Compound  System  Method  Remark  Result
first transition state in the aqueous cleavage of the Si-C bond of Si(CH2SiH3)F2-CH2SiH3 (a cluster model of SiC or SiCO) by acid hydrolysis with H3O⁺  3 further explicit waters, etchant at 1 mol/L, direct path with no adduct; at this point: H transfer  B3LYP-D4/C-PCM  -  Si–C(leaving group) distance 1.899 Å; imaginary-mode frequency ν_i (magnitude) 616 cm⁻¹
indium gallium oxide (amorphous, 3 In per 1 Ga)  In atom (bonded to 5 O; 3.56 Å from the defect) at an O vacancy (charge +2; the missing O was bonded to 3 In and 1 Ga; nearest metals In at 2.4 Å, In at 2.4 Å, In at 2.7 Å, Ga at 3.0 Å and Ga at 3.5 Å)  r2SCAN meta-GGA  not checked against measurements; a learned potential made the glass; includes a lasting rearrangement of the glass; without the cell's charged background, about 0.2 eV higher per unit of positive charge; with the core hole its sign may differ  initial-state ΔBE(In 1s) vs. the In mean in the defect-free film -0.14 eV; defect-induced initial-state shift in the In 1s binding energy of the same atom -0.04 eV